Zr₄ZnN₃ [P6₃/mmc], neutral Zn vacancy defect (VZn), 48-atom supercell, referenced to the pure elements / DFT (PBEsol) / formation energy: 2.2 eV
La₂NiIn₁₀ [I4/mmm], neutral In antisite on the La site (InLa), 26-atom supercell, referenced to the pure elements / vdW-DF-cx (remark: doubtful: it includes the strain energy of another functional's geometry) / formation energy: 1.9 eV
NbWMo₂ [P4/mmm], neutral Nb vacancy defect (VNb), 32-atom supercell, referenced to the pure elements / DFT (r2SCAN) / formation energy: 4.7 eV
TiTa₅Al₂C₄ [P3̄m1], neutral Ta antisite on the Al site (TaAl), 48-atom supercell, referenced to the pure elements / BEEF-vdW (remark: doubtful: it includes the strain energy of another functional's geometry) / formation energy: 1.4 eV
Ta2Nb2TiC5 [R3m], neutral Ta-on-Nb antisite (site 1 of 2), 40-atom cell, from the pure elements / SOGGA (remark: doubtful: it includes the strain energy of another functional's geometry) / formation energy: -0.1 eV
LuRhSn [P31m], neutral Rh antisite on the Sn site (RhSn), 27-atom supercell, referenced to the pure elements / r2SCAN+SOC (remark: doubtful: it includes the strain energy of another functional's geometry) / formation energy: 1.3 eV
CoNiInSb [Pmma], neutral Co-on-Sb antisite, 32-atom cell, from the pure elements / DFT (PBEsol) / formation energy: 2.8 eV
Ca4Bi2Sb [I-42d], neutral Bi vacancy, 28-atom cell, from the pure elements / MS-PBEl (remark: doubtful: it includes the strain energy of another functional's geometry) / formation energy: 0.6 eV
Pb₆SeTe₅ [Pmmm], neutral Te vacancy defect (VTe) (site 3 of 3), 24-atom supercell, referenced to the pure elements / DFT (PBEsol) / formation energy: 2.1 eV
In₂GaAlN₄ [P4̄2m], neutral Al antisite on the In site (AlIn), 32-atom supercell, referenced to the pure elements / DFT (r2SCAN) / formation energy: -2.9 eV
Mg15Bi [P-6m2], neutral N interstitial, 32-atom cell, Bi-rich / SCAN (remark: doubtful: it includes the strain energy of another functional's geometry) / formation energy: -1.9 eV
Ga₂BAs₃ [I4̄m2], neutral Ga antisite on the As site (GaAs) (next to 4 Ga), 54-atom supercell, referenced to the pure elements / PET-OMat-S (machine-learned potential) / formation energy: 1.7 eV